Computed values

compound, space group, system, method, calculated minimum direct energy gap [eV]
MgCd3Se4, Amm2, +1.5% uniaxial strain along [100], HSE06@PBE, 1.642